Q: What does r2SCAN give for an In atom (neighbours O at 2.14, 2.16, 2.17, 2.18, 2.24 and 2.31 Å; nearest metal Zn at 3.04 Å; 4.23 Å from the defect) at interstitial H (charge 0; as H on metal; nearest metals Zn at 1.7 Å, In at 2.1 Å, In at 2.5 Å, Zn at 2.9 Å and Zn at 3.0 Å) in amorphous InZnO_x (In/Zn = 1/2) (remark: a learned potential made the glass; the structure isn't a minimum in HSE06; this method's Ga and In couplings were 30 to 70% too small in two measured radicals; the isotropic part lacks core polarization; this form is never the stable one in HSE06)?
A: The isotropic ¹¹⁵In hyperfine coupling is -52.1 MHz, the principal ¹¹⁵In hyperfine value (smallest in size) is -49.5 MHz, the principal ¹¹⁵In hyperfine value (middle in size) is -53.3 MHz and the principal ¹¹⁵In hyperfine value (largest in size) is -53.5 MHz.

Task: estimate the HSE06 on r2SCAN geometries result for an In atom (neighbours O at 2.07, 2.14, 2.18, 2.22, 2.31 and 2.32 Å; nearest metal Zn at 2.99 Å; 4.77 Å from the defect) at an O vacancy holding one H (charge 0; as H on metal; the missing O was bonded to 2 In and 2 Zn; nearest metals In at 1.9 Å, Zn at 2.0 Å, Zn at 2.2 Å, In at 2.7 Å and Zn at 3.5 Å) in amorphous mixed oxide of indium, gallium and zinc in the atomic proportions 1:1:2 (remark: not checked against measurements; a learned potential made the glass; this method's Ga and In couplings were 30 to 70% too small in two measured radicals; the isotropic part lacks core polarization; this form is never the stable one in HSE06).
Answer: isotropic ¹¹⁵In hyperfine coupling 53.1 MHz, principal ¹¹⁵In hyperfine value (smallest in size) 52.4 MHz, principal ¹¹⁵In hyperfine value (middle in size) 52.5 MHz and principal ¹¹⁵In hyperfine value (largest in size) 54.2 MHz

Task: estimate the LAK on r2SCAN geometries result for an In atom (neighbours O at 2.09, 2.10, 2.13, 2.15, 2.42 and 2.51 Å; nearest metal Ga at 3.09 Å; 2.32 Å from the defect) at an O vacancy (charge +1; the missing O was bonded to 2 In and 2 Ga; nearest metals In at 2.1 Å, Ga at 2.3 Å, In at 2.3 Å, Ga at 2.4 Å and In at 3.0 Å) in amorphous mixed oxide of indium, gallium and zinc in the atomic proportions 3:2:1 (remark: not checked against measurements; a learned potential made the glass; it may ionize in a larger cell; the isotropic part lacks core polarization; this form is never the stable one in HSE06).
Answer: isotropic ¹¹⁵In hyperfine coupling 126 MHz, principal ¹¹⁵In hyperfine value (smallest in size) 125 MHz, principal ¹¹⁵In hyperfine value (middle in size) 126 MHz and principal ¹¹⁵In hyperfine value (largest in size) 128 MHz

Task: estimate the LAK on r2SCAN geometries result for an In atom (neighbours O at 2.10, 2.13, 2.17, 2.18 and 2.20 Å; nearest metal Ga at 3.06 Å; 5.06 Å from the defect) at an O vacancy (charge +1; the missing O was bonded to 1 Ga and 2 Zn; nearest metals Zn at 1.8 Å, Ga at 1.8 Å, Ga at 2.8 Å, Zn at 2.9 Å and Zn at 3.4 Å) in amorphous In-Ga-Zn oxide (In:Ga:Zn = 1:3:6) (remark: not checked against measurements; a learned potential made the glass; it may ionize in a larger cell; the isotropic part lacks core polarization; this form is never the stable one in HSE06).
Answer: isotropic ¹¹⁵In hyperfine coupling 87.0 MHz, principal ¹¹⁵In hyperfine value (smallest in size) 86.0 MHz, principal ¹¹⁵In hyperfine value (middle in size) 86.0 MHz and principal ¹¹⁵In hyperfine value (largest in size) 91.0 MHz

Task: estimate the r2SCAN result for an In atom (neighbours O at 2.10, 2.11, 2.13, 2.17 and 2.21 Å; nearest metal Zn at 3.16 Å; 5.15 Å from the defect) at an O vacancy holding one H (charge 0; as H on metal; the missing O was bonded to 1 In, 1 Ga and 1 Zn; nearest metals In at 1.9 Å, Zn at 2.0 Å, Ga at 2.3 Å, In at 2.8 Å and In at 3.5 Å) in amorphous InGaZnO4 (remark: not checked against measurements; a learned potential made the glass; it may ionize in a larger cell; this method's Ga and In couplings were 30 to 70% too small in two measured radicals; the isotropic part lacks core polarization; this form is never the stable one in HSE06).
Answer: isotropic ¹¹⁵In hyperfine coupling 213 MHz, principal ¹¹⁵In hyperfine value (smallest in size) 211 MHz, principal ¹¹⁵In hyperfine value (middle in size) 211 MHz and principal ¹¹⁵In hyperfine value (largest in size) 216 MHz

Q: What does HSE06 on r2SCAN geometries give for an In atom (neighbours O at 2.05, 2.10, 2.14, 2.14 and 2.29 Å; nearest metal Ga at 2.95 Å; 4.74 Å from the defect) at an O vacancy (charge +1; the missing O was bonded to 1 In, 1 Ga and 2 Zn; nearest metals Ga at 1.7 Å, Zn at 2.1 Å, Zn at 2.2 Å, In at 2.4 Å and Zn at 3.5 Å) in amorphous mixed oxide of indium, gallium and zinc in the atomic proportions 4:2:3 (remark: not checked against measurements; a learned potential made the glass; this method's Ga and In couplings were 30 to 70% too small in two measured radicals; the isotropic part lacks core polarization; this form is never the stable one in HSE06)?
A: The isotropic ¹¹⁵In hyperfine coupling is 106 MHz, the principal ¹¹⁵In hyperfine value (smallest in size) is 103 MHz, the principal ¹¹⁵In hyperfine value (middle in size) is 103 MHz and the principal ¹¹⁵In hyperfine value (largest in size) is 112 MHz.

Q: What does r2SCAN give for an In atom (neighbours O at 2.12, 2.15, 2.21, 2.22, 2.27 and 2.27 Å; nearest metal Ga at 2.99 Å; 4.83 Å from the defect) at an O vacancy (charge +1; the missing O was bonded to 2 Ga and 1 Zn; nearest metals Ga at 1.6 Å, Zn at 2.6 Å, Ga at 2.7 Å, Ga at 2.9 Å and Ga at 3.1 Å) in amorphous mixed oxide of indium, gallium and zinc in the atomic proportions 1:2:1 (remark: not checked against measurements; a learned potential made the glass; this method's Ga and In couplings were 30 to 70% too small in two measured radicals; the isotropic part lacks core polarization; this form is never the stable one in HSE06)?
A: The isotropic ¹¹⁵In hyperfine coupling is 77.5 MHz, the principal ¹¹⁵In hyperfine value (smallest in size) is 75.3 MHz, the principal ¹¹⁵In hyperfine value (middle in size) is 75.7 MHz and the principal ¹¹⁵In hyperfine value (largest in size) is 81.3 MHz.

Task: estimate the HSE06 on r2SCAN geometries result for an In atom (neighbours O at 2.02, 2.05, 2.17, 2.28 and 2.49 Å; nearest metal Ga at 3.18 Å; 1.97 Å from the defect) at an O vacancy (charge +1; the missing O was bonded to 3 In; nearest metals In at 2.0 Å, In at 2.1 Å, In at 2.5 Å, Ga at 3.4 Å and In at 3.4 Å) in amorphous InGaO_x (In/Ga = 1/1) (remark: not checked against measurements; a learned potential made the glass; this method's Ga and In couplings were 30 to 70% too small in two measured radicals; the isotropic part lacks core polarization; this form is never the stable one in HSE06).
Answer: isotropic ¹¹⁵In hyperfine coupling 530 MHz, principal ¹¹⁵In hyperfine value (smallest in size) 494 MHz, principal ¹¹⁵In hyperfine value (middle in size) 501 MHz and principal ¹¹⁵In hyperfine value (largest in size) 594 MHz

Q: What does LAK on r2SCAN geometries give for an In atom (neighbours O at 2.00, 2.08, 2.08, 2.09 and 2.64 Å; nearest metal Ga at 3.10 Å; 6.16 Å from the defect) at an O vacancy (charge +1; the missing O was bonded to 3 Ga; nearest metals Ga at 1.7 Å, Ga at 2.7 Å, Ga at 2.7 Å, Ga at 3.2 Å and Ga at 3.3 Å) in amorphous InGaO_x (In/Ga = 1/5) (remark: not checked against measurements; a learned potential made the glass; the isotropic part lacks core polarization; this form is never the stable one in HSE06)?
A: The isotropic ¹¹⁵In hyperfine coupling is 28.4 MHz, the principal ¹¹⁵In hyperfine value (smallest in size) is 28.2 MHz, the principal ¹¹⁵In hyperfine value (middle in size) is 28.5 MHz and the principal ¹¹⁵In hyperfine value (largest in size) is 28.7 MHz.

Q: What does LAK on r2SCAN geometries give for an In atom (neighbours O at 2.14, 2.16, 2.19, 2.22, 2.26 and 2.27 Å; nearest metal In at 3.04 Å; 3.77 Å from the defect) at an O vacancy holding one H (charge 0; as H on metal; the missing O was bonded to 3 In; nearest metals In at 2.0 Å, In at 2.1 Å, In at 2.1 Å, Ga at 3.5 Å and In at 3.8 Å) in amorphous mixed oxide of indium, gallium and zinc in the atomic proportions 3:1:1 (remark: not checked against measurements; a learned potential made the glass; it may ionize in a larger cell; the isotropic part lacks core polarization; this form is never the stable one in HSE06)?
A: The isotropic ¹¹⁵In hyperfine coupling is 82.0 MHz, the principal ¹¹⁵In hyperfine value (smallest in size) is 80.0 MHz, the principal ¹¹⁵In hyperfine value (middle in size) is 81.0 MHz and the principal ¹¹⁵In hyperfine value (largest in size) is 86.0 MHz.

Task: estimate the r2SCAN result for an In atom (neighbours O at 2.11, 2.13, 2.15, 2.28, 2.29 and 2.48 Å; H at 2.03 Å; nearest metal Zn at 2.87 Å; 2.03 Å from the defect) at an O vacancy holding one H (charge 0; as H on metal; the missing O was bonded to 3 In and 1 Zn; nearest metals In at 1.8 Å, Zn at 2.1 Å, In at 2.2 Å, In at 2.4 Å and Ga at 3.3 Å) in amorphous In-Ga-Zn oxide (In:Ga:Zn = 2:1:1) (remark: not checked against measurements; a learned potential made the glass; it may ionize in a larger cell; this method's Ga and In couplings were 30 to 70% too small in two measured radicals; the isotropic part lacks core polarization; this form is never the stable one in HSE06).
Answer: isotropic ¹¹⁵In hyperfine coupling 67.0 MHz, principal ¹¹⁵In hyperfine value (smallest in size) 57.0 MHz, principal ¹¹⁵In hyperfine value (middle in size) 58.0 MHz and principal ¹¹⁵In hyperfine value (largest in size) 86.0 MHz

Task: estimate the HSE06 on r2SCAN geometries result for an In atom (neighbours O at 2.19, 2.24, 2.24, 2.33 and 2.64 Å; H at 2.37 Å; nearest metal Ga at 2.86 Å; 2.2 Å from the defect) with the most spin in its sphere at an O vacancy holding one H (charge 0; as H on metal; the missing O was bonded to 2 In, 1 Ga and 1 Zn; nearest metals Zn at 1.9 Å, Ga at 2.0 Å, In at 2.1 Å, In at 2.2 Å and Ga at 3.7 Å) in amorphous In-Ga-Zn oxide (In:Ga:Zn = 3:1:2) (remark: not checked against measurements; a learned potential made the glass; it may ionize in a larger cell; this method's Ga and In couplings were 30 to 70% too small in two measured radicals; the isotropic part lacks core polarization; this form is never the stable one in HSE06).
Answer: isotropic ¹¹⁵In hyperfine coupling 6935 MHz, principal ¹¹⁵In hyperfine value (smallest in size) 6862 MHz, principal ¹¹⁵In hyperfine value (middle in size) 6863 MHz and principal ¹¹⁵In hyperfine value (largest in size) 7079 MHz

Q: What does r2SCAN give for an In atom (neighbours O at 2.04, 2.10, 2.13, 2.15 and 2.28 Å; nearest metal Zn at 2.91 Å; 2.52 Å from the defect) at interstitial H (charge 0; as H on metal; nearest metals Zn at 1.7 Å, In at 2.5 Å, Zn at 3.1 Å, In at 3.1 Å and In at 3.3 Å) in amorphous mixed oxide of indium, gallium and zinc in the atomic proportions 5:1:6 (remark: a learned potential made the glass; the structure isn't a minimum in HSE06; this method's Ga and In couplings were 30 to 70% too small in two measured radicals; the isotropic part lacks core polarization; this form is never the stable one in HSE06)?
A: The isotropic ¹¹⁵In hyperfine coupling is -97.0 MHz, the principal ¹¹⁵In hyperfine value (smallest in size) is -85.0 MHz, the principal ¹¹⁵In hyperfine value (middle in size) is -102 MHz and the principal ¹¹⁵In hyperfine value (largest in size) is -103 MHz.

Task: estimate the LAK on r2SCAN geometries result for an In atom (neighbours O at 2.09, 2.10, 2.15, 2.15 and 2.27 Å; nearest metal Zn at 3.09 Å; 5.23 Å from the defect) at an O vacancy (charge +1; the missing O was bonded to 3 In and 1 Zn; nearest metals Zn at 1.8 Å, In at 2.2 Å, In at 2.3 Å, In at 2.5 Å and In at 3.6 Å) in amorphous In-Ga-Zn oxide (In:Ga:Zn = 5:1:3) (remark: not checked against measurements; a learned potential made the glass; it may ionize in a larger cell; the isotropic part lacks core polarization; this form is never the stable one in HSE06).
Answer: isotropic ¹¹⁵In hyperfine coupling 69.2 MHz, principal ¹¹⁵In hyperfine value (smallest in size) 67.8 MHz, principal ¹¹⁵In hyperfine value (middle in size) 68.2 MHz and principal ¹¹⁵In hyperfine value (largest in size) 71.5 MHz

Task: estimate the HSE06 on r2SCAN geometries result for an In atom (neighbours O at 2.08, 2.11, 2.14, 2.15 and 2.23 Å; nearest metal Ga at 3.08 Å; 2.6 Å from the defect) at an O vacancy (charge +1; the missing O was bonded to 3 In and 1 Ga; nearest metals Ga at 1.9 Å, In at 2.3 Å, In at 2.6 Å, In at 2.6 Å and Ga at 3.2 Å) in amorphous In-Ga-Zn oxide (In:Ga:Zn = 1:4:1) (remark: not checked against measurements; a learned potential made the glass; this method's Ga and In couplings were 30 to 70% too small in two measured radicals; the isotropic part lacks core polarization; this form is never the stable one in HSE06).
Answer: isotropic ¹¹⁵In hyperfine coupling 204 MHz, principal ¹¹⁵In hyperfine value (smallest in size) 201 MHz, principal ¹¹⁵In hyperfine value (middle in size) 202 MHz and principal ¹¹⁵In hyperfine value (largest in size) 208 MHz

Q: What does LAK on r2SCAN geometries give for an In atom (neighbours O at 2.04, 2.10, 2.12, 2.21 and 2.24 Å; nearest metal In at 3.21 Å; 3.35 Å from the defect) at an O vacancy holding two H (charge +1; as two H on metals; the missing O was bonded to 3 In and 1 Zn; nearest metals In at 2.2 Å, In at 2.2 Å, In at 2.5 Å, Zn at 2.6 Å and In at 3.3 Å) in amorphous InZnO_x (In/Zn = 2/1) (remark: a learned potential made the glass; the structure isn't a minimum in HSE06; the isotropic part lacks core polarization; this form is never the stable one in HSE06)?
A: The isotropic ¹¹⁵In hyperfine coupling is -24.4 MHz, the principal ¹¹⁵In hyperfine value (smallest in size) is -15.9 MHz, the principal ¹¹⁵In hyperfine value (middle in size) is -28.3 MHz and the principal ¹¹⁵In hyperfine value (largest in size) is -28.9 MHz.

Task: estimate the LAK on r2SCAN geometries result for an In atom (neighbours O at 2.08, 2.12, 2.23, 2.26, 2.27 and 2.31 Å; nearest metal In at 3.21 Å; 5.44 Å from the defect) at an O vacancy (charge +1; the missing O was bonded to 3 In and 1 Ga; nearest metals In at 2.1 Å, In at 2.1 Å, Ga at 2.4 Å, In at 2.6 Å and In at 3.6 Å) in amorphous InGaO_x (In/Ga = 3/1) (remark: not checked against measurements; a learned potential made the glass; it may ionize in a larger cell; the isotropic part lacks core polarization; this form is never the stable one in HSE06).
Answer: isotropic ¹¹⁵In hyperfine coupling 68.8 MHz, principal ¹¹⁵In hyperfine value (smallest in size) 67.3 MHz, principal ¹¹⁵In hyperfine value (middle in size) 67.5 MHz and principal ¹¹⁵In hyperfine value (largest in size) 71.6 MHz

Task: estimate the HSE06 on r2SCAN geometries result for an In atom (neighbours O at 2.12, 2.15, 2.21, 2.27, 2.29 and 2.38 Å; nearest metal In at 3.39 Å; 5.1 Å from the defect) at an O vacancy (charge +1; the missing O was bonded to 2 Ga and 1 Zn; nearest metals Ga at 1.8 Å, Ga at 1.9 Å, Zn at 2.1 Å, Ga at 3.2 Å and In at 3.5 Å) in amorphous In-Ga-Zn oxide (In:Ga:Zn = 10:1:1) (remark: not checked against measurements; a learned potential made the glass; it may ionize in a larger cell; this method's Ga and In couplings were 30 to 70% too small in two measured radicals; the isotropic part lacks core polarization; this form is never the stable one in HSE06).
Answer: isotropic ¹¹⁵In hyperfine coupling 112 MHz, principal ¹¹⁵In hyperfine value (smallest in size) 111 MHz, principal ¹¹⁵In hyperfine value (middle in size) 111 MHz and principal ¹¹⁵In hyperfine value (largest in size) 115 MHz

Q: What does HSE06 on r2SCAN geometries give for an In atom (neighbours O at 2.14, 2.17, 2.19, 2.21, 2.22 and 2.35 Å; nearest metal Zn at 2.91 Å; 4.28 Å from the defect) at interstitial H (charge 0; as H on metal; nearest metals Zn at 1.7 Å, In at 2.1 Å, In at 2.4 Å, In at 3.0 Å and In at 3.3 Å) in amorphous In-Zn oxide (In:Zn = 1:1) (remark: a learned potential made the glass; the structure isn't a minimum in HSE06; this method's Ga and In couplings were 30 to 70% too small in two measured radicals; the isotropic part lacks core polarization; this form is never the stable one in HSE06)?
A: The isotropic ¹¹⁵In hyperfine coupling is -51.3 MHz, the principal ¹¹⁵In hyperfine value (smallest in size) is -47.5 MHz, the principal ¹¹⁵In hyperfine value (middle in size) is -53.2 MHz and the principal ¹¹⁵In hyperfine value (largest in size) is -53.4 MHz.

Task: estimate the LAK on r2SCAN geometries result for an In atom (neighbours O at 2.10, 2.10, 2.11, 2.14 and 2.16 Å; nearest metal Zn at 2.94 Å; 4.99 Å from the defect) at an O vacancy (charge +1; the missing O was bonded to 2 In and 2 Zn; nearest metals In at 2.0 Å, Zn at 2.1 Å, In at 2.5 Å, Zn at 2.6 Å and Zn at 3.4 Å) in amorphous In-Zn oxide (In:Zn = 1:5) (remark: not checked against measurements; a learned potential made the glass; it may ionize in a larger cell; the isotropic part lacks core polarization; this form is never the stable one in HSE06).
Answer: isotropic ¹¹⁵In hyperfine coupling 114 MHz, principal ¹¹⁵In hyperfine value (smallest in size) 109 MHz, principal ¹¹⁵In hyperfine value (middle in size) 110 MHz and principal ¹¹⁵In hyperfine value (largest in size) 123 MHz

Q: What does HSE06 on r2SCAN geometries give for an In atom (neighbours O at 2.04, 2.07, 2.11, 2.15 and 2.34 Å; nearest metal Ga at 3.25 Å; 5.06 Å from the defect) at an O vacancy (charge +1; the missing O was bonded to 1 In and 2 Zn; nearest metals In at 2.0 Å, Zn at 2.0 Å, Zn at 2.5 Å, In at 3.4 Å and In at 3.4 Å) in amorphous In-Ga-Zn oxide (In:Ga:Zn = 1:3:2) (remark: not checked against measurements; a learned potential made the glass; this method's Ga and In couplings were 30 to 70% too small in two measured radicals; the isotropic part lacks core polarization; this form is never the stable one in HSE06)?
A: The isotropic ¹¹⁵In hyperfine coupling is 37.7 MHz, the principal ¹¹⁵In hyperfine value (smallest in size) is 37.1 MHz, the principal ¹¹⁵In hyperfine value (middle in size) is 37.4 MHz and the principal ¹¹⁵In hyperfine value (largest in size) is 38.6 MHz.